First-principles data

Re [P63/mmc], I2 stacking fault on (0001), under 3% tensile strain along the plane's normal, counting the work against that constant stress by LDA on r2SCAN geometries (remark: not checked against measurements) => fault energy per unit area 203 mJ/m²
calcium- and vanadium-codoped wurtzite AlN, with 8.33% and 4.17% of cation sites occupied, respectively, zero external stress, random alloy modelled by one Al$_{42}$Ca$_{4}$V$_{2}$N$_{48}$ SQS, no domain walls by PBEsol (remark: the same calculation in r2SCAN+rVV10 missed its lab check) => piezoelectric strain constant d$_{33}$ 8.9 pm/V, piezoelectric strain constant d$_{31}$ -3.6 pm/V, piezoelectric strain constant d$_{15}$ -3.5 pm/V, effective thin-film piezoelectric constant d33,f, clamped in plane, along c 5.95 pm/V
aqueous cleavage of the Si-O bond of Si(OH)2F-OSi(OH)3 (a cluster model of SiO2) by water (helped by acetic acid), extra explicit waters: 3, etchant: 1 M, mechanism: associative, path: alternative to the lowest found by r2SCAN-D4/SMD//B3LYP-D4 (remark: this method missed its lab check) => effective activation Gibbs energy at 25 °C (maximum rise above the lowest preceding minimum, reactants included) 62.9 kJ/mol
gas-phase dissociative ionization e⁻ + C6F5 → C6F4⁺ (SMILES Fc1c#cc(F)c(F)c1F) + F + 2 e⁻, parent molecule: pentafluorophenyl radical by PBE0-D3(BJ)//ωB97X-D3(BJ) (remark: not checked against measurements) => 0 K thermochemical threshold energy 13.76 eV